DFT results

We ran DFT-PBEsol on CaBGeP [P4/nmm] (remark: doubtful) and found that its density of states within about 0.2 eV of the Fermi level is 0.279 states/eV per atom. When cubic BaPbO3 [Pm-3m] is calculated with DFT-PBE (remark: doubtful), the density of states within about 0.2 eV of the Fermi level is 0.122 states/eV per atom.